Calculated properties

We ran rVV10 on GaAl2BN4 in I-42m, no. 121 and found that its hole mass (harmonic mean over directions) is 0.618 m_e.
In the lab, unstrained ZnSe (zincblende, F-43m) shows a hole mass of 0.6 m_e. When zincblende zinc monoselenide in F-43m, no. 216 (+2.25% biaxial strain parallel to (001), zero out-of-plane strain) is calculated with PW91, the hole mass (harmonic mean over directions) is 0.196 m_e, the energy relative to the unstrained cell is 8.428 meV/atom and the mean in-plane stress, positive in tension is 2.575 GPa.
When tetragonal potassium acid fluoride is calculated with DFT-r2SCAN (remark: doubtful), the hole mass (harmonic mean over directions) is 4.862 m_e.
In experiments on unstrained CdTe (F-43m), the hole mass is 0.72 m_e. When zincblende cadmium(II) telluride in F-43m, no. 216 (+1.5% biaxial strain parallel to (001), zero out-of-plane strain) is calculated with SCAN, the hole mass (harmonic mean over directions) is 0.175 m_e, the energy relative to the unstrained cell is 4.014 meV/atom and the mean in-plane stress, positive in tension is 1.236 GPa.
When NaInSe2 in R-3m, no. 166 is calculated with rSCAN, the hole mass (harmonic mean over directions) is 0.609 m_e.
We ran DFT (LDA) on rock-salt SrSe in Fm-3m (-2.4% uniaxial strain along [110]) and found that its hole mass (harmonic mean over directions) is 0.378 m_e, its energy relative to the unstrained cell is 3.708 meV/atom and its uniaxial stress, positive in tension is -1.707 GPa.
When Na3ScIn2S6 in C2/m is calculated with DFT-PBEsol (remark: doubtful), the hole mass (harmonic mean over directions) is 1.064 m_e.
When MgZnSe2 in R3m is calculated with DFT-PBEsol, the hole mass (harmonic mean over directions) is 0.298 m_e, the shear modulus (Hill average) is 19.94 GPa, the Young's modulus (Hill average) is 53.40 GPa, the elastic constant C11 is 87.77 GPa and the elastic constant C12 is 40.85 GPa.